an isolated pair of neutral Ti and Re atoms (lowest electronic state found, classical scattering by the repulsive part of the potential, by centre-of-mass energy) was studied in scalar-relativistic LDA (remark: not checked against measurements), where its diffusion cross section at 100 eV equals 3.82 Å², its diffusion cross section at 300 eV equals 2.56 Å², its diffusion cross section at 1000 eV equals 1.49 Å² and its diffusion cross section at 3000 eV equals 0.803 Å².
The etch step *RuOCl + *Cl → RuOCl2(g) (the Ru is an adatom, and takes Cl from the terrace) on Ru(0001) with 1.0 Cl per nm² on its terrace (1.01 nm² cell) was studied in transition-state theory on rev-vdW-DF2//r2SCAN+rVV10 (remark: not checked against measurements; a higher saddle may lie on the way; its electronic state is in doubt; the products lie above the transition state), where its log10[k(25 °C)/s⁻¹] for crossing the barrier equals -9.9, its log10[k(250 °C)/s⁻¹] for crossing the barrier equals 0.1 and its log10[k(600 °C)/s⁻¹] for crossing the barrier equals 5.4.
The reaction C2H5* → H* + C2H4(g) (β-hydride elimination; the group's β H atom goes to a surface Ga atom that is two bonds from its site) at two neighbouring top atoms (Ga-C2H5 and Ga-H) on H-passivated GaN(0001), except at the reaction site (H on three top atoms in four, 1.05 nm² cell) was studied in HSE06-D3(BJ)//r2SCAN+rVV10 (remark: not checked against measurements), where its net reaction energy to the desorbed, separated products equals 1.86 eV, its reaction energy to the adsorbed products, before desorption equals 0.97 eV and its E_des (product) equals 0.89 eV.
Within transition-state theory on HSE06-D3(BJ)//r2SCAN+rVV10, the etch step (*Si)2(*SiI)SiI + HI(g) → (*Si)2SiI2 + *SiHI (HI breaking the Si-Si dimer bond) on Si(100)-(2×1), with one I on each dimer atom (1.18 nm² cell) (remark: r2SCAN+rVV10 missed its lab check on barriers; a lower path may exist; includes the strain of a crowded layer) is found to have a log10 of the reaction rate per free site (s⁻¹) from the gas at 1 Torr and 25 °C of -33.0, a log10 of the reaction rate per free site (s⁻¹) from the gas at 1 Torr and 250 °C of -18.1, a log10 of the reaction rate per free site (s⁻¹) from the gas at 1 Torr and 600 °C of -10.1, a log10 of the rate constant (s⁻¹) from the adsorbed state at 25 °C of -27.9, a log10 of the rate constant (s⁻¹) from the adsorbed state at 250 °C of -11.2 and a log10 of the rate constant (s⁻¹) from the adsorbed state at 600 °C of -2.3.